r2SCAN meta-GGA predicts that Ta4AlB10 (P6/mmm) has an average Ta Bader charge of 1.50 e, an average Al Bader charge of 2.34 e and an average B Bader charge of -0.83 e.
r2SCAN+rVV10 predicts that RbTl2GeS3 (C2/m) has an average Rb Bader charge of 0.81 e, an average Tl Bader charge of 0.58 e, an average Ge Bader charge of 1.06 e and an average S Bader charge of -1.01 e.